monoclinic HfO2, complex of a Li interstitial defect and In on the Hf site (Li(i)–In(Hf)), charge -1, spin 1/2, about C1 symmetry, nucleus: Hf with 7 O at 2.08 to 2.24 Å, 3.23 Å from the atom with the most spin by PBEsol on HSE06 geometries (remark: this charge is never the stable one) => site spin magnetisation (Voronoi-cell integration) 0.130 electrons
diamond cubic Si [Fd-3m], Au on Si's site next to Bi on Si's site, charge +1, spin 3/2, about C3v symmetry, nucleus: Si with 4 Si at 2.34 to 2.36 Å, 6.4 Å from the atom with the most spin, mean of 3 alike by HSE06 (remark: the ground state is unsure) => site spin magnetisation (Voronoi-cell integration) 0.028 electrons, s-projected spin magnetization within the atom's PAW sphere 0.001 electrons, integrated p spin density inside the atomic PAW sphere 0.011 electrons, atomic d spin population ρd (PAW sphere) 0.002 electrons
4H-CSi, complex of vanadium on the Si site and antisite C on the Si sublattice, 4H polytype, charge 0, spin 1/2, on the quasi-cubic site of Si and the quasi-cubic site of Si, about C1 symmetry, nucleus: Si with 4 C at 1.87 to 1.89 Å, 3.15 Å from the atom with the most spin by HSE06 => site spin magnetisation (Voronoi-cell integration) 0.008 electrons, s-projected spin magnetization within the atom's PAW sphere 0.003 electrons, integrated p spin density inside the atomic PAW sphere 0.005 electrons, atomic d spin population ρd (PAW sphere) -0.001 electrons